First-principles data

According to LAK ΔSCF on r2SCAN geometries, an Al atom (bonded to 1 O at 1.82 Å and 8 Ti at 2.70 to 3.16 Å; bonded to the added O; in the electrode's outer plane) at interstitial O (1.8 Å into the amorphous HfO2 from the electrode's outer plane) in a stack of Ti3AlC(001)–amorphous HfO2–Ti3AlC(001) junction (remark: atoms' shifts narrowly missed their lab check; one small model of the interface; the stack's own moments are left out; the frozen core made Al's shifts 12% off in test molecules) has a core-level Al 2p binding-energy shift (relative to the same atom without the defect) of 0.78 eV.
At the r2SCAN+rVV10 level, the reaction H(surface) + HI(g) → I(surface) + H2(g) on 4H-SiC(0001) surface with every top-layer Si capped by one H, after 6.1 H per nm² are exchanged for I (0.98 nm² cell) (remark: this method missed its lab check on metals; on the hexagonally stacked one of this polytype's two terraces) shows a mean reaction energy (from zero up to this coverage) of -0.43 eV and a mean reaction energy (from 3.1 per nm² up to this coverage) of -0.02 eV.
At the r2SCAN ΔSCF level, a Ga atom (neighbours O at 1.83, 1.85 and 1.90 Å; H at 1.57 Å; nearest metal Ga at 3.04 Å; 1.57 Å from the defect) at an O vacancy holding one H (charge -1; as H on metal; the missing O was bonded to 2 In and 2 Ga; nearest metals In at 1.9 Å, Ga at 1.9 Å, Ga at 2.1 Å, In at 2.6 Å and Ga at 3.5 Å) in a-In-Ga-O (cation ratio In:Ga = 2:1) (remark: not checked against measurements; a learned potential made the glass; metals trap two of the electrons, and in HSE06 such forms are almost never as stable as charge +1; without the cell's charged background, about 0.2 eV higher per unit of positive charge) shows a core-level Ga 2p binding-energy shift (relative to its element's mean in the defect-free film) of 0.17 eV.
At the HISS level, the Ga vacancy (V_Ga) near the Al2O3/Ga-terminated GaAs(001) interface (0.1 Å into the GaAs from interface 1, the upper cation-terminated (001) face of GaAs against Al2O3, at a site bonded to 2 As + 3 O) (remark: one site in one model; includes a wider rearrangement of the stack; not converged with the cell's size; the same calculation in HSE06 missed its lab check) shows an effective correlation energy U (charge -1) of 0.63 eV and an effective correlation energy U (charge -2) of -0.21 eV.
At the r2SCAN+rVV10//rev-vdW-DF2 level, the reaction Cu(vtms)* → Cu* + vtms* on Al/Cu-terminated θ-CuAl2(101) (vtms: vinyltrimethylsilane, SiC5H12) (remark: this method puts whole depositions too far uphill) shows a reaction energy (each species adsorbed separately) of 0.06 eV.
According to harmonic transition-state theory on rev-vdW-DF2, the dissociation of adsorbed CH2CHCHC into adsorbed CHCHCHC and H on Mo/Si-terminated tetragonal MoSi2(110) (remark: this method missed its lab check on barriers) has a log10 of the forward rate constant in s⁻¹ (200 °C) of 7.1, a log10 of the forward rate constant in s⁻¹ (300 °C) of 8.2, a log10 of the forward rate constant in s⁻¹ (400 °C) of 9.0 and a log10 of the backward rate constant in s⁻¹ (300 °C, per site at unit coverages) of 8.0.
According to optB86b-vdW on r2SCAN geometries, Ti migration by the vacancy mechanism in PtAl2 (Fm-3m) (on Al's site, paired with a vacancy of Al, rich limits set by the pure elements or spontaneous vacancies, ignoring other compounds) (remark: the same calculation in r2SCAN missed its lab check; diffusion in real samples may be far faster) has an activation energy of diffusion with equilibrium vacancies (Pt-rich) of 1.99 eV and an activation energy of diffusion with equilibrium vacancies (Al-rich) of 3.31 eV.
At the RPBE//rev-vdW-DF2 level, Al(CH3)2BrCl(ads) → Al(CH3)BrCl(ads) + CH3(ads) on Al-terminated ZrAl3-type ZrAl3(110) (remark: this method puts whole depositions too far uphill) shows a reaction energy (each species adsorbed separately) of -0.31 eV.
At the DD-PBE0 on HSE06 geometries level, O-site N next to O-site N in bixbyite In2O3 (Ia-3) (charge +2, spin 1, about C2 symmetry, nucleus: In with 6 O at 2.12 to 2.23 Å, 4.83 Å from the atom with the most spin, mean of 2 alike) (remark: the sign means little, as η is near 1) shows a quadrupole coupling eQVzz/h of ¹¹⁵In of -105 MHz.
According to transition-state theory on HSE06-D3(BJ)//r2SCAN+rVV10, the reaction I* + H* → HI(g) (recombinative desorption) at two bonded surface atoms (Si-I and Ge-H) on otherwise H-covered Si(110) (1.25 nm² cell) (remark: r2SCAN+rVV10 missed its lab check on barriers; the products lie above the transition state; the saddle may be that of another motion) has a log10 of the rate constant of crossing the barrier in s⁻¹ (400 °C) of -5.2, a log10 of the rate constant of crossing the barrier in s⁻¹ (600 °C) of -1.0, a log10 of the rate constant of crossing the barrier in s⁻¹ (800 °C) of 1.7 and a log10 of the rate constant of crossing the barrier in s⁻¹ (1000 °C) of 3.6.
At the r²SCAN level, a Zn atom (bonded to 4 O; 3.74 Å from the defect) at an O vacancy with one H 2.1 Å away (charge -1; as H on metal; the missing O was bonded to 3 In; the metals nearest to the vacant site are In at 1.8 Å, In at 2.1 Å, In at 2.5 Å, In at 3.7 Å and In at 3.7 Å) in amorphous 3:1:2 indium-gallium-zinc oxide (remark: such values missed their lab check; a learned potential made the glass; the structure isn't a minimum in HSE06; it may ionize in a larger cell; metals trap two of the electrons, and in HSE06 such forms are almost never as stable as charge +1) shows a quadrupole coupling C_Q of ⁶⁷Zn of -29.7 MHz and a field-gradient asymmetry η of 0.32.
According to TASK on r2SCAN geometries, Ge (Fd-3m) with Cd on 1.56% of the Ge sites (6.8×10²⁰ cm⁻³) (periodic array of neutral dopants, at the undoped r2SCAN lattice, no spin-orbit coupling, conduction band edge taken at L) (remark: the same calculation in HSE06 missed its lab check; the band edge that is followed isn't the host's outermost in this method) has a calculated change in the band gap (undoped host with as many holes in jellium) of 0.017 eV.
At the PBEsol level, the band of the O-H stretch of hydrogen-bonded OH bonded to Si (the higher in wavenumber of 2 such; one mode per cell) at the reacting site before the step O-H* + O-MoCl4* → (O)2MoCl3* + HCl (earlier: MoCl5 binds at O-H and loses Cl as HCl) on amorphous SiO2 with 4.1 OH per nm² (1.5 nm² cell) (remark: such values missed their lab check in r2SCAN+rVV10; one small patch, and a learned potential made the glass) shows a harmonic wavenumber of 3513 cm-1.
According to binary-encounter-Bethe (BEB) theory on G0W0 levels//ωB97X-D3(BJ), gaseous [ZnBr2]2 (name: zinc dibromide dimer) (remark: not checked against measurements) has an electron energy at the peak of the ionization cross section of 70 eV.
At the r2SCAN ΔSCF on r2SCAN+rVV10 geometries level, a C atom (bonded to 3 H and C; one of 3 alike) of intact adsorbed dicobalt hexacarbonyl tert-butylacetylene on bare Ge(100), with buckled dimers (p(2×2)) (coverage 0.78 per nm²) (remark: its lab check passed, but had no case like this; partly dissociated, with a bond stretched by over 18%) shows a core-level C 1s binding energy (from the vacuum level of the adsorbate-free surface, calibrated to one measured line) of 288.84 eV.
At the r²SCAN level, In migration by the vacancy mechanism in Ta2AlC (P63/mmc) (on Al's site, paired with a vacancy of Al) shows a magnetic moment of In (in the lowest state) of 0 μB, a relaxation volume (in the lowest state) of 4.2 Å³, a shortest In-Ta distance (in the lowest state) of 2.83 Å and a shortest In-Al distance (in the lowest state) of 2.99 Å.
At the rev-vdW-DF2 level, the reaction Al(CH3CH(CH2)CH3)3* → Al(CH3CH(CH2)CH3)2* + CH3CH(CH2)CH3* on Al/Sc-terminated Al3Sc(111) precovered with 2.5 CH3CH(CH2)CH3 per nm² (2.03 nm² cell) shows a Al-C distance in the transition state (breaking bond) of 2.78 Å, a magnitude of the transition state's imaginary frequency (rigid slab) of 76 cm-1, a net Bader charge on the adsorbate in the transition state of -1.02 e and a zero-point correction to the forward barrier of 0.03 eV.
At the rev-vdW-DF2 level, W_5 on clean GaN(10-10) (lowest form found, unreacted with the surface) (remark: the same calculation in r2SCAN+rVV10 missed its lab check; the intact adatom is only metastable; a larger cell may hold a lower, longer shape; rests on an intact structure that is metastable against reacting with the surface) shows a binding energy per atom against isolated adatoms (positive if bound) of 1.30 eV and an energy to detach one atom as an isolated adatom of 2.12 eV.
According to r²SCAN, interstitial hydrogen in amorphous indium hafnium oxide (In:Hf = 5:1) (Fermi level at the conduction band minimum, against ½H2) (remark: a learned potential made the glass; not checked against measurements) has a standard deviation over sites of the formation energy (charge +1) of 0.15 eV and a standard deviation over sites of the formation energy (charge -1, counting only the hydride at -1) of 0.33 eV.
According to transition-state theory with Eckart tunneling on r2SCAN-D4//ωB97X-D3(BJ), the gas-phase abstraction Rh(MeCp)(chd) + Cl → Rh(cyclo[CH2CHCHCHCHCH])(MeCp) + HCl (chd: 1,3-cyclohexadiene) (remark: not checked against measurements; in ωB97M-V at 300 °C it's limited by collisions, so only an upper bound; overstated, as the saddle lies below the reactants) has a log10 of the rate constant in cm³ molecule⁻¹ s⁻¹ (100 °C, high-pressure limit) of -9.4, a log10 of the rate constant in cm³ molecule⁻¹ s⁻¹ (200 °C, high-pressure limit) of -9.4, a log10 of the rate constant in cm³ molecule⁻¹ s⁻¹ (300 °C, high-pressure limit) of -9.3 and a log10 of the rate constant in cm³ molecule⁻¹ s⁻¹ (400 °C, high-pressure limit) of -9.3.
At the r2SCAN+rVV10 level, the etch step (*Si)2SiBr2 + F2(g) → (*Si)SiBr2F + *SiF (F2 breaking the Si-Si back bond; once the site has reacted with 1 Br2) on Si(100)-(2×1):Br with one Br per dimer atom (1.18 nm² cell) (remark: includes the strain of a crowded layer; one ligand starts as a bridge to another atom; other bonds change too) shows a length of the new Si-F bond in the product (shorter of two) of 1.61 Å and a length of the new Si-F bond in the product (longer of two) of 1.64 Å.
According to r²SCAN, N on O's site next to interstitial H in cubic Sc2O3 (Ia-3) (charge 0, atom: Sc with 5 O at 2.11 to 2.14 Å, 1 N at 2.14 Å and 1 H at 2.18 Å, 2.1 Å from the defect) has a Bader charge of Sc (ground state) of 2.03 e and a change in the Bader charge of Sc (from the perfect crystal) of -0.04 e.
According to RPBE on r2SCAN geometries, the recoil ejection of Al from the surface of restructured form of amorphous Al2O3 with OH (kick along the outward normal to the Al atom, which has 4 Al-O bonds to the surface and lies 3.04 Å below the highest atom, 1.11 nm² cell at 0 K) (remark: not checked against measurements; a learned potential made the glass) has a frozen-atom removal energy (to take neutral Al far away with every atom frozen) of 15.19 eV.
According to PBEsol, copper atoms randomly occupying nickel lattice sites in AlNi (Pm-3m) (11.8 per 100 lattice sites, or 24% of the Ni sites) has a density of states at the Fermi level of 0.30 states/(eV atom).